According to r2SCAN+rVV10, a single Rh adatom on bare GaAs(110) has a nearest-neighbor Ga distance at the saddle point of the minimum-barrier hop of 2.43 Å, a height h at the TS of the most favorable hop, above the top atom of the clean surface of -0.25 Å, a Bader charge at the saddle point for the most favorable hop of -0.16 e and an unsigned Hirshfeld spin moment of the adatom in the transition state for the easiest hop of 0.79 Bohr magnetons. At the r2SCAN molecular dynamics level, one impact of a neutral 6.8 eV Xe atom on uncovered Pt(111) substrate (incident at 30° from the normal, on a line that passes 0.39 Å from Pt at the top and 0.99 Å from Pt 2.3 Å below the top, slab at 0 K) (remark: not checked against measurements; one trajectory, not a mean) shows a substrate broken-bond count (final state) of 0.00. According to r2SCAN on r2SCAN+rVV10 geometries, Ge(110), with one H on each top Ge atom has an ion-clamped dielectric constant in the middle of a thin slab, in the out-of-plane direction of 13.0. According to HSE06 hybrid DFT, one added water molecule (whole or as two hydroxyls) in amorphous Ga-Zn oxide (Ga:Zn = 1:5) (at a site beside a void where it rests at charge 0 as two hydroxyls, with O bonded to Zn at 1.95 Å, Zn at 1.96 Å, and O bonded to Zn at 2.02 Å, Ga at 2.05 Å, Zn at 2.06 Å, Fermi level at the conduction band minimum, against water vapour) (remark: a learned potential made the glass; not checked against measurements, and a related check on crystals missed; without dispersion; one site in one model) has a formation energy in charge state 0 of -1.30 eV.